crystal & space group & case & theory & remark & result \\
\hline
Ge2Bi2S2Te3 & R3m & P substituting for S (next to 3 Bi), 1 in 8 & optB86b-vdW & - & computed widest gap near the Fermi level 0.426 eV; computed gap between filled and empty levels 0.000 eV \\
BaCaPb & #129 & (101)-oriented surface, 13.3 Å film & DFT-HSE06 & doubtful: the gap is so narrow that the bands may be crossed or inverted & computed smallest direct gap 0.236 eV \\
Ba2SeTe & #59 & (001)-oriented surface, 9.6 Å film & DFT-HSE06 & - & mean distance to the nearest neighbour 3.293 Å; distance between the film's outermost nuclei 7.224 Å; shortest distance between two atoms 3.190 Å \\
Hf4Ta3NbN4 & #107 & - & DFT-r2SCAN & - & density of states within about 0.4 eV of the Fermi level 0.443 states/eV per atom; energy of mixing from HfNbN and HfTaN in the P4/nmm structure 0.611 meV/atom \\
Mg2HgSe3 & #9 & (010)-oriented surface, 6.4 Å film & DFT-HSE06 & - & computed band gap 2.8 eV \\
Ti9VSi6 & #149 & - & OFR2 & - & density of states within about 0.4 eV of the Fermi level 0.674 states/eV per atom \\
NbMn2S6 & #12 & 2D sheet, 2 layers & DFT (LDA) & - & work function 5.8 eV \\
CsRb3K2As2 & #156 & germanium-for-arsenic substitution (next to 1 Cs, 3 K and 7 Rb), 1 in 8 & DFT-r2SCAN & - & substitution energy 2.3 eV \\
CrTi2NbN4 & P2/m & - & DFT-PBEsol & - & density of states within about 0.4 eV of the Fermi level 0.569 states/eV per atom; spin polarisation near the Fermi level 10.62 %; largest spin moment on one atom 1.491 μB \\
ZrTe3 & #11 & sulfur-for-tellurium substitution (site 1 of 3), 1 in 24 & HSE06+D3(BJ) & - & density of states within about 0.4 eV of the Fermi level 0.193 states/eV per atom \\
Sc3AlO6 & #12 & neutral oxygen vacancy defect (3-fold site), 40-atom cell, from the pure elements & DFT-PBEsol & - & defect formation energy 6.3 eV \\
Pb3Sn2S3Te2 & Cm & P substituting for S (next to 5 Pb and 1 Sn), 1 in 9 & DFT-PBEsol & doubtful & substitution energy 1.3 eV \\
ZrSiO4 & I41/amd & Rh substituting for Si, 25% Rh & DFT-HSE06 & - & lattice constant a 6.640 Å; lattice constant c 6.086 Å; mean distance from the doped site to its 4 nearest neighbours 1.891 Å; change in volume per atom 2.663 % \\
In4P3Sb & - & (11-20) film, about 11 Å thick ({110} on the underlying cubic axes) & HSE12s & - & computed band gap 1.2 eV \\
Zr5FeZn4 & #123 & - & PET-OMat-S (machine-learned potential) & - & lowest optical phonon at the zone centre (negative if imaginary) 37.73 cm⁻¹ \\
D019 Ti3Sn & - & iridium-for-tin substitution, 1 in 6 & vdW-DF3-opt2 & - & density of states within about 0.4 eV of the Fermi level 1.264 states/eV per atom \\